{"formula": "Ti5Al2CN2", "sg": "R3m", "case": "temperature: 300", "xc": "Boltzmann equation in r²SCAN", "remark": "without scattering by electrons; metallic, and in good metals electrons carry most of the heat; the lattice part leaves out scattering by electrons, so may be too high", "mean lattice thermal conductivity in r2SCAN at 300 K [W/(m K)]": 30.81, "lattice thermal conductivity in its worst direction at 300 K by the Boltzmann equation in r2SCAN [W/(m K)]": 15.05, "ratio of the best direction's lattice thermal conductivity to the worst's at 300 K by the Boltzmann equation in r2SCAN": 2.57}